When the first reaction intermediate formed when H$_{3}$PO$_{4}$ breaks the Zr-O bond of Zr(OH)$_{3}$-OZr(OH)$_{3}$ (a model cluster for ZrO$_{2}$) in water (3 further explicit waters, etchant at 1 mol/L, a path on which the metal first binds the new group; at this point: with the bond whole and a new group other than water on the metal) is calculated with B3LYP-D4/C-PCM, the Zr–O distance to the leaving group is 1.997 Å.

We ran ωB97X-D3(BJ) on gaseous Zr(OiPr) (name: isopropoxozirconium) and found that its R_Zr–O is 1.857 Å.

We ran B3LYP-D4/C-PCM on the third intermediate in the aqueous cleavage of the Zr-O bond of Zr(OH)3-OZr(OH)3 (a cluster model of ZrO2) by H2O2 (keeping its O-O bond) (3 further explicit waters, etchant at 1 mol/L, a path on which the metal first binds the new group; at this point: with the bond whole and a new group other than water on the metal) and found that its Zr–O distance to the leaving group is 2.164 Å.

We ran B3LYP-D4/C-PCM on the third intermediate in the aqueous cleavage of the Zr-O bond of Zr(OH)3-OZr(OH)3 (a cluster model of ZrO2) by HO2⁻ (keeping its O-O bond) (3 further explicit waters, etchant at 1 mol/L, a path on which the metal first binds the new group; at this point: with the bond whole and a new group other than water on the metal) and found that its Zr–O distance to the leaving group is 1.980 Å.

We ran ωB97X-D3(BJ) on gaseous Zr(O)H (name: hydridooxozirconium) and found that its R_Zr–O is 1.719 Å, its R_Zr–H is 1.865 Å and its θ_H-Zr-O is 106 °.

We ran B3LYP-D4/C-PCM on the reaction intermediate for cleavage of the Zr–O bond in Zr(OH)$_{3}$-OZr(OH)$_{3}$ (ZrO$_{2}$ cluster model) by HBr in aqueous solution (3 further explicit waters, etchant at 1 mol/L, its parts already together, a path on which the metal first binds the new group; at this point: with the bond whole and a new group other than water on the metal) and found that its Zr–O distance to the leaving group is 2.166 Å, its internuclear separation R(Zr–Br) of the new bond is 2.817 Å and its entering group–reaction centre–leaving group bond angle is 79 °.

We ran B3LYP-D4/C-PCM on the first intermediate in the aqueous cleavage of the Zr-O bond of ZrF3-OZr(OH)3 (a cluster model of ZrO2) by HF with H3O⁺ (3 further explicit waters, etchant at 1 mol/L, its parts already together, a path on which the metal first binds the new group; at this point: with the bond whole and a new group other than water on the metal) and found that its Zr–O distance to the leaving group is 2.187 Å.

When the third intermediate in the aqueous cleavage of the Zr-O bond of Zr(OH)3-OZr(OH)3 (a cluster model of ZrO2) by HF2⁻ (3 further explicit waters, etchant at 1 mol/L, a path on which the metal first binds the new group; at this point: with the bond whole and a new group other than water on the metal) is calculated with B3LYP-D4/C-PCM, the Zr–O distance to the leaving group is 2.148 Å.

When the first reaction intermediate formed when H$_{3}$PO$_{4}$ breaks the Zr-O bond of ZrF$_{3}$-OZr(OH)$_{3}$ (a model cluster for ZrO$_{2}$) in water (3 further explicit waters, etchant at 1 mol/L, a path on which the metal first binds the new group; at this point: with the bond whole and a new group other than water on the metal) is calculated with B3LYP-D4/C-PCM, the Zr–O distance to the leaving group is 1.974 Å.

We ran B3LYP-D4/C-PCM on the transition state in the aqueous cleavage of the Zr-O bond of Zr(OH)3-OZr(OH)3 (a cluster model of ZrO2) by NH2OH (by its O) (3 further explicit waters, etchant at 1 mol/L, direct path with no adduct; at this point: Zr-O forms and Zr-O breaks) and found that its Zr–O distance to the leaving group is 3.311 Å and its unsigned wavenumber of the imaginary mode is 82 cm-1.

When the third intermediate in the aqueous cleavage of the Zr-O bond of Zr(OH)3-OZr(OH)3 (a cluster model of ZrO2) by H2PO4⁻ (3 further explicit waters, etchant at 1 mol/L, a path on which the metal first binds the new group; at this point: with the bond whole and a new group other than water on the metal) is calculated with B3LYP-D4/C-PCM, the Zr–O distance to the leaving group is 2.211 Å.

When the third intermediate in the aqueous cleavage of the Zr-O bond of Zr(OH)3-OZr(OH)3 (a cluster model of ZrO2) by two HF (3 further explicit waters, etchant at 1 mol/L, its parts already together, a path on which the metal first binds the new group; at this point: with the bond whole and a new group other than water on the metal) is calculated with B3LYP-D4/C-PCM, the Zr–O distance to the leaving group is 2.502 Å.

We ran B3LYP-D4/C-PCM on the intermediate in the aqueous cleavage of the Zr-O bond of Zr(OH)2F-OZr(OH)3 (a cluster model of ZrO2) by HCl (3 further explicit waters, etchant at 1 mol/L, its parts already together, a path on which the metal first binds the new group; at this point: with the bond whole and a new group other than water on the metal) and found that its Zr–O distance to the leaving group is 2.189 Å, its internuclear separation R(Zr–Cl) of the new bond is 2.583 Å and its entering group–reaction centre–leaving group bond angle is 83 °.

We ran B3LYP-D4/C-PCM on the first intermediate in the aqueous cleavage of the Zr-O bond of Zr(OH)3-OSi(OH)3 (a cluster model of a silicate of Zr) by H3PO4 (3 further explicit waters, etchant at 1 mol/L, a path on which the metal first binds the new group; at this point: with the bond whole and a new group other than water on the metal) and found that its Zr–O distance to the leaving group is 1.975 Å.

When the second intermediate (Int2) for HF$_{2}$⁻ attack on ZrF$_{3}$-OZr(OH)$_{3}$ (a cluster representing ZrO$_{2}$) leading to Zr–O bond rupture in water (3 further explicit waters, etchant at 1 mol/L, a path on which the metal first binds the new group; at this point: with the bond whole and a new group other than water on the metal) is calculated with B3LYP-D4/C-PCM, the Zr–O distance to the leaving group is 2.040 Å.

We ran ωB97X-D3(BJ) on gaseous Zr(OMe)3(SMe)⁺ (doublet, cation of: (methanethiolato)trimethoxozirconium) and found that its central atom–ligand distance d(Zr–O) is 1.895 Å, its R_Zr–S is 2.659 Å, its smallest O–Zr–O valence angle is 114 °, its widest angle at zirconium between two Zr–O bonds is 116 °, its smallest oxygen–zirconium–sulfur angle is 100 ° and its maximum O–Zr–S valence angle is 107 °.

When the transition state in the aqueous cleavage of the Zr-O bond of Zr(OH)3-OZr(OH)3 (a cluster model of ZrO2) by OH⁻ (3 further explicit waters, etchant at 1 mol/L, hydrolysis; at this point: Zr-O breaks) is calculated with B3LYP-D4/C-PCM, the Zr–O distance to the leaving group is 3.104 Å and the unsigned wavenumber of the imaginary mode is 111 cm-1.

We ran B3LYP-D4/C-PCM on the first intermediate in the aqueous cleavage of the Zr-O bond of ZrF3-OZr(OH)3 (a cluster model of ZrO2) by H2O2 (keeping its O-O bond) (3 further explicit waters, etchant at 1 mol/L, a path on which the metal first binds the new group; at this point: with the bond whole and a new group other than water on the metal) and found that its Zr–O distance to the leaving group is 2.119 Å.

We ran B3LYP-D4/C-PCM on TS2 for cleavage of the Zr–O bond of the ZrO$_{2}$ model cluster Zr(OH)$_{3}$-OZr(OH)$_{3}$ by NH$_{3}$ in water (3 further explicit waters, etchant at 1 mol/L, a path on which the metal first binds the new group; at this point: Zr-O breaks) and found that its Zr–O distance to the leaving group is 3.139 Å and its unsigned wavenumber of the imaginary mode is 95 cm-1.

We ran B3LYP-D4/C-PCM on the fourth intermediate in the aqueous cleavage of the Zr-O bond of ZrF3-OZr(OH)3 (a cluster model of ZrO2) by H2O2 (keeping its O-O bond) (3 further explicit waters, etchant at 1 mol/L, a path on which the metal first binds the new group; at this point: with the bond whole and a new group other than water on the metal) and found that its Zr–O distance to the leaving group is 2.379 Å.

We ran B3LYP-D4/C-PCM on the fourth transition state in the aqueous cleavage of the Zr-O bond of ZrF3-OZr(OH)3 (a cluster model of ZrO2) by HF2⁻ (3 further explicit waters, etchant at 1 mol/L, a path on which the metal first binds the new group; at this point: Zr-O breaks) and found that its Zr–O distance to the leaving group is 2.962 Å and its unsigned wavenumber of the imaginary mode is 86 cm-1.

We ran B3LYP-D4/C-PCM on the transition state in the aqueous cleavage of the Zr-O bond of Zr(OH)3-OSi(OH)3 (a cluster model of a silicate of Zr) by OH⁻ (3 further explicit waters, etchant at 1 mol/L, hydrolysis; at this point: Zr-O breaks) and found that its Zr–O distance to the leaving group is 3.238 Å and its unsigned wavenumber of the imaginary mode is 74 cm-1.

We ran B3LYP-D4/C-PCM on the transition state in the aqueous cleavage of the Zr-O bond of Zr(OH)3-OSi(OH)3 (a cluster model of a silicate of Zr) by acid hydrolysis with H3O⁺ (3 further explicit waters, etchant at 1 mol/L, hydrolysis; at this point: Zr-O breaks) and found that its Zr–O distance to the leaving group is 3.273 Å and its unsigned wavenumber of the imaginary mode is 76 cm-1.

We ran B3LYP-D4/C-PCM on TS2 for cleavage of the Zr–O bond of the ZrO$_{2}$ model cluster Zr(OH)$_{3}$-OZr(OH)$_{3}$ by HF in water (3 further explicit waters, etchant at 1 mol/L, a path on which the metal first binds the new group; at this point: Zr-O breaks) and found that its Zr–O distance to the leaving group is 3.184 Å and its unsigned wavenumber of the imaginary mode is 88 cm-1.

We ran ωB97X-D3(BJ) on gaseous ZrOI2 (name: diiodooxozirconium) and found that its R_Zr–O is 1.715 Å, its central atom–ligand distance d(Zr–I) is 2.704 Å, its angle between two Zr–I bonds is 127 ° and its θ_I-Zr-O is 115 °.

When TS3 for Zr–O bond cleavage in Zr(OH)$_{2}$F-OZr(OH)$_{3}$ (ZrO$_{2}$ cluster model) by aqueous HF$_{2}$⁻ (3 further explicit waters, etchant at 1 mol/L, a path on which the metal first binds the new group; at this point: Zr-O breaks) is calculated with B3LYP-D4/C-PCM, the Zr–O distance to the leaving group is 3.231 Å and the unsigned wavenumber of the imaginary mode is 41 cm-1.

When gaseous ZrOF2⁺ (doublet, cation of: difluorooxozirconium) is calculated with ωB97X-D3(BJ), the R_Zr–O is 1.927 Å, the central atom–ligand distance d(Zr–F) is 1.845 Å, the angle between two Zr–F bonds is 117 ° and the θ_F-Zr-O is 111 °.

When gaseous Zr(OtBu) (name: (tert-butoxo)zirconium) is calculated with ωB97X-D3(BJ), the R_Zr–O is 1.855 Å.

When the first activated complex formed as HCl splits the zirconium–oxygen bond of Zr(OH)$_{3}$-OZr(OH)$_{3}$ (a cluster mimicking ZrO$_{2}$) in aqueous solution (3 further explicit waters, etchant at 1 mol/L, its parts already together, a path on which the metal first binds the new group; at this point: Zr-Cl forms) is calculated with B3LYP-D4/C-PCM, the Zr–O distance to the leaving group is 2.134 Å, the unsigned wavenumber of the imaginary mode is 64 cm-1, the internuclear distance of the nascent Zr–Cl bond is 3.336 Å and the angle θ between the incipient bond and the bond to the leaving group (LG) is 77 °.

When the second intermediate in the aqueous cleavage of the Zr-O bond of Zr(OH)2F-OZr(OH)3 (a cluster model of ZrO2) by H2O2 (keeping its O-O bond) (3 further explicit waters, etchant at 1 mol/L, a path on which the metal first binds the new group; at this point: with the bond whole and a new group other than water on the metal) is calculated with B3LYP-D4/C-PCM, the Zr–O distance to the leaving group is 2.175 Å.

We ran B3LYP-D4/C-PCM on the reaction intermediate for cleavage of the Zr–O bond in ZrF$_{3}$-OZr(OH)$_{3}$ (ZrO$_{2}$ cluster model) by HF in aqueous solution (3 further explicit waters, etchant at 1 mol/L, a path on which the metal first binds the new group; at this point: with the bond whole and a new group other than water on the metal) and found that its Zr–O distance to the leaving group is 2.161 Å.

We ran B3LYP-D4/C-PCM on the fourth intermediate in the aqueous cleavage of the Zr-O bond of Zr(OH)3-OZr(OH)3 (a cluster model of ZrO2) by H3PO4 (3 further explicit waters, etchant at 1 mol/L, a path on which the metal first binds the new group; at this point: with the bond whole and a new group other than water on the metal) and found that its Zr–O distance to the leaving group is 2.190 Å.